Computed values

- amorphous Al2O3 with 7.2 OH/nm², reaction [C2H5O]* + Mo(cht)(CO)3 → [C2H5O]Mo(cht)(CO)2* + CO (Mo(cht)(CO)3 = tricarbonyl(cycloheptatriene)molybdenum) at a full inhibitor layer of ethanol (bound by EtOH + OH* → C2H5O* + H2O; 5.4 per nm²), less one molecule per cell,, in-plane cell area 1.11 nm², pressure of the gas 10 Pa: transition-state theory on r2SCAN+rVV10 (remark: not checked against measurements; a spectator ligand has slipped on or left its metal; from a constrained structure, not a true saddle; one patch of a glass that a learned potential made; the slab has a lower form; with estimated vibrations) Arrhenius activation energy referenced to the adsorbed state at 250 °C 1.45 eV, log10(ν / s⁻¹) of the reaction out of the adsorbed state at 250 °C 13.1, log10[k(250 °C)/s⁻¹] for the adsorbed precursor state reacting -0.8, base-10 logarithm of the reverse rate coefficient in s⁻¹ at 250 °C 10.0, log10 of the fraction of impinging molecules that react at 250 °C -11.3
- the reaction SiFI3* → SiI3* + F* on Si-terminated PtSi(011) (axes b < a < c): harmonic transition-state theory on RPBE//rev-vdW-DF2 (remark: a pose with a barely broken bond is lower; the path may rise further; only an estimate, as no saddle converged; further bonds break past the saddle; the reactant is unbound in this method, so this means little) log10 of the rate constant of the forward reaction in s⁻¹ at 200 °C 9.6, log10 of the rate constant of the forward reaction in s⁻¹ at 300 °C 10.1, log10 of the rate constant of the forward reaction in s⁻¹ at 400 °C 10.5
- hafnium-doped wurtzite ZnO (4.17% of the cation sites) with 4.17% compensating cation vacancies, unstressed, disorder represented by a single Zn44Hf2O48 quasirandom cell: r2SCAN+rVV10 (remark: not checked against measurements) ε_⊥^S (static, E ⊥ c) 9.00, ε_∥(0) for E ∥ c at fixed strain 10.80
- gaseous AlMe2(CF3), name: dimethyl(trifluoromethyl)aluminium: CCSD(T)//ωB97X-D3(BJ) (remark: not checked against measurements) adiabatic electron affinity (EA_a) 0.71 eV, vertical detachment energy (VDE) of the anion 1.58 eV
- rhombohedral YOF in R-3m, Gd on Y's site, with the pure elements as reservoirs: rev-vdW-DF2 with HSE06 band edges (remark: the guest's 4f shell is frozen; not checked against measurements) defect formation energy E^f for a mid-gap Fermi level 0.31 eV, most stable charge state with the Fermi level at midgap 0.00 e
- elementary step CHC* → CH* + C* over Ru(0001) in the presence of 3.9 preadsorbed N* per nm², surface cell area 1.02 nm²: optB88-vdW//rev-vdW-DF2 (remark: not checked against measurements; the layer rearranges into a higher form than its reference, and a lower one may exist; the search may have missed a lower arrangement of the layer) reaction energy for separately adsorbed reactants and products 0.33 eV
- CaF2-type cobalt disilicide, Sn replacing Si (Sn_Si): DFT-PBEsol (remark: not checked against measurements) formation energy change ΔE_form for a -1.5% hydrostatic change in cell volume 184 meV, formation energy change ΔE_form for a +1.5% hydrostatic change in cell volume -178 meV, formation energy shift under -2% in-plane biaxial strain on (001) 207 meV, formation energy shift under +2% in-plane biaxial strain on (001) -167 meV, strain-induced shift in formation energy, uniaxial stress along [100], ε = -1% 31 meV, strain-induced shift in formation energy, uniaxial stress along [100], ε = +1% -28 meV
- ScSi in Cmcm, jump of one host Si atom into a neighboring Si vacancy, 3.67 Å jump with fractional vector 0, 0, -1: DFT-PBEsol (remark: not checked against measurements; not relaxed in its magnetic state) migration barrier 3.48 eV
- α-quartz silicon(IV) oxide in #154, H at an interstitial site paired with Ge replacing Si (H_i–Ge_Si), charge 0, spin 1/2, about C1 symmetry, nucleus: Si with 4 O at 1.60 to 1.61 Å, 3.21 Å from the atom with the most spin: PBEsol on HSE06 geometries (remark: this charge is never the stable one; the isotropic part lacks core polarization) Fermi-contact hyperfine coupling a for silicon-29 -17.5 MHz, b(²⁹Si) (A∥ = a + 2b) -1.73 MHz
- ruthenium monosilicide (RuSi) in #221, cleavage fracture on (111) planes, split across an interplanar gap of 0.84 Å, exposing ruthenium on one face and silicon on the opposite face: DFT-r2SCAN (remark: not checked against measurements) ideal work of separation to form two surfaces relaxed with (1×1) periodicity 4.18 J/m2, rigid W_sep (both faces together, unrelaxed) 4.75 J/m2, theoretical cohesive strength for rigid-block separation 31.8 GPa, separation δ at maximum traction 0.45 Å, unrelaxed cleavage energy per broken bond 0.36 eV
- gas-phase dissociative electron attachment e⁻ + Sn(NEtMe) → Sn⁻ + NEtMe: PBE0-D3(BJ)//ωB97X-D3(BJ) (remark: not checked against measurements) reaction threshold energy from thermochemistry at 0 K 1.17 eV
- H interstitial in amorphous In-Ga-Zn-O (In:Ga:Zn = 2:1:3), mean over 3 sites with 1 Ga + 1 Zn around the site, Fermi level at the conduction band minimum, against ½H2: DFT-HSE06 (remark: a learned potential made the glass; not checked against measurements) formation energy of the defect with charge -1 (non-hydride configurations excluded at charge -1) 1.11 eV
- gas-phase dissociative ionization e⁻ + PdCp(NH2) → PdCp + NH2⁺ + 2 e⁻: B2GP-PLYP-D3(BJ)//ωB97X-D3(BJ) (remark: not checked against measurements; a structure keeps a stray imaginary mode) reaction threshold energy from thermochemistry at 0 K 13.53 eV
- the aqueous reaction H2O + Sc(OH)2(NHSc(OH)2(H2O))(H2O) → Sc(OH)2(NH2)(H2O) + Sc(OH)3(H2O), undissociated molecules at 1 mol/L in pure water, no explicit solvent: ωB97M-V/SMD//B3LYP-D4 (remark: checked against only a few measurements) change in Gibbs energy on reaction at 25 °C -48.1 kJ/mol, electronic energy change of the reaction -24.0 kJ/mol
- solution-phase reaction Si(NH2)3(NHSiH3) + H2O → SiH3(NH2) + Si(OH)(NH2)3 (solvent: water), 1 molar in pure water, molecules treated as undissociated, explicit solvent omitted: r2SCAN-D4/SMD//B3LYP-D4 (remark: checked against only a few measurements) change in Gibbs energy on reaction at 25 °C -42.0 kJ/mol
- Rh(CH2CHCH2)(CO)* → Rh(CO)* + CH2CHCH2* on Si-terminated RhSi(011) (MnP-type, b < a < c): r2SCAN+rVV10//rev-vdW-DF2 (remark: this method puts whole depositions too far uphill) reaction energy for separately adsorbed reactants and products 0.36 eV